Calculated properties

Formula & Symmetry & System & Method & Remark & Result \\
\hline
InRh2Ta2 & - & (001) film, ca. 8 Å thick, in the ordered crystal's own setting, outermost Ta sites occupied by Mo & PBEsol & - & mean nearest-neighbour (NN) spacing 2.636 Å; thickness between the outermost atoms 6.252 Å; distance from a substituent to the closest unsubstituted atom of the slab 2.577 Å \\
SnGe6Si9 & Pm & Pb substituting for Si (site 1 of 9), 1 in 18 & r²SCAN+SOC & - & theoretical electronic gap between occupied and empty levels 0.023 eV \\
MoTa5 & C2/m, no. 12 & (100)-oriented surface, 14.7 Å thick layer & PBEsol & - & workfunction 3.92 eV \\
Ca2Pt3ZnSi4 & C222 & Ga substituting for Si (site 1 of 3), 1 in 12 & PBEsol & - & N(E) within ~0.4 eV of E_F 0.398 states/eV per atom \\
D019 Ir3W & - & - & optB86b-vdW & - & N(E) within ~0.4 eV of E_F 0.585 states/eV per atom \\
Al16Rh7Ti6 & Fm-3m, no. 225 & neutral interstitial Mg (Mg(i)), vs. pure elements, 29 atoms/cell & vdW-DF2 & - & E_f -0.10 eV \\
Br2Cs2I4Nb & I4/mmm, no. 139 & - & r²SCAN & - & cell length a 8.233 Å; c-axis lattice parameter 11.08 Å \\
Cu4MgY & F-43m, no. 216 & - & optB88-vdW & - & N(E) within ~0.4 eV of E_F 0.448 states/eV per atom \\
BiSb5SeTe8 & Cm, no. 8 & sheet, layer number N = 1 & LDA & doubtful & EA 4.54 eV \\
AgMg6Rh & C2/m, no. 12 & In incorporated on the Mg sublattice (InMg) (13-fold site), substituted fraction x = 1/24 & PBEsol & - & substitution energy -0.13 eV \\
Ag5Cu2 & R-3m, no. 166 & - & r²SCAN+D3(BJ) & - & N(E) within ~0.4 eV of E_F 0.257 states/eV per atom \\
HfSn2S2Se4 & - & neutral S vacancy in a sheet, 27-atom cell & HSE06 & - & theoretical largest gap near E_F 1.113 eV; theoretical electronic gap between occupied and empty levels 1.113 eV \\
W3Cr2N5 & P-6m2 & neutral Cr vacancy, 40-atom cell & rMS-RPBEl & doubtful: the cells may be in different spin or electronic states, so their differences needn't come from the stated change & N(E) within ~0.4 eV of E_F 0.441 states/eV per atom \\
GaNb6Pd & Pm-3, no. 200 & neutral interstitial C (C(i)), 32-atom supercell & PBEsol & - & N(E) within ~0.4 eV of E_F 1.035 states/eV per atom \\
HfCoGe2 & P4/nmm & - & LDA & - & N(E) within ~0.2 eV of E_F 0.539 states/eV per atom \\
CoMoO6Te & - & sheet & r²SCAN+rVV10 & - & EA 4.84 eV \\
Pb4S4SeSn & Imm2, no. 44 & - & r²SCAN & doubtful & conduction-band effective mass 0.14 m0 \\
HgMgTe4Zn2 & I-4, no. 82 & Li incorporated on the Zn sublattice (LiZn) (site 1 of 2), substituted fraction x = 1/8 & r²SCAN+rVV10 & doubtful & substitution energy -0.07 eV \\
Pb2TiRuO6 & Pm & - & HSE12 & doubtful: the k-mesh, or the interpolation on it, may be too coarse & theoretical VBM–CBM gap 0.41 eV \\
Bi2GaHf4Zr2 & Amm2, no. 38 & - & r²SCAN & - & V/N 22.2 A^3/atom \\
Nb2Si2W & P4/mbm, no. 127 & - & WC & doubtful: it includes the strain energy of another functional's geometry & ΔE_f -0.53 eV per atom \\
Al4SbTe3 & I4/mmm & - & r²SCAN & - & N(E) within ~0.4 eV of E_F 0.317 states/eV per atom \\
CuNiRu2 & P4/mmm, no. 123 & neutral vacant Cu site (VCu), vs. pure elements, 36 atoms/cell & r²SCAN & - & E_f 1.43 eV \\
CuHfPdSi2 & I-4m2, no. 119 & (100)-oriented surface, 3.8 Å thick layer & LDA & doubtful: it includes the strain energy of another functional's geometry & specific surface energy 2.25 J/m2 \\
Al5Co2Ir2Pt & P-1, no. 2 & - & LDA & - & N(E) within ~0.4 eV of E_F 0.395 states/eV per atom \\
La3Pd & - & (100) film, slab thickness of about 7 Å & vdW-DF-cx & - & N(E) within ~0.2 eV of E_F 1.286 states/eV per atom \\
Mo5Ti2 & R-3m, no. 166 & - & r²SCAN & - & ΔE_f -0.13 eV per atom \\
AgAlTe2 & Pmn2_1, no. 31 & - & r²SCAN & - & cell length a 4.426 Å; lattice parameter b 8.910 Å; c-axis lattice parameter 6.287 Å; mass per unit volume 5.224 g/cm^3; mean nearest-neighbour (NN) spacing 2.614 Å; mean nearest-neighbour (NN) distance of aluminum for a coordination number of 4 2.668 Å \\
InSe3 & P1, no. 1 & - & HISS & doubtful & m_h* (harmonic average over directions) 0.896 m0 \\
Ag2CdSiS3Se & Cm & As substituting for Se, 1 in 4 & HSE06 & doubtful: it includes the strain energy of another functional's geometry & substitution energy 1.65 eV \\
CdCsNaO2 & C2/c, no. 15 & - & PBEsol & - & polycrystalline transverse sound velocity 1.487 km/s; Debye temperature derived from elastic moduli 188.2 K \\
Cu3Eu2Ga4Zn & Cm, no. 8 & - & PBEsol & - & ΔE_f -0.40 eV per atom \\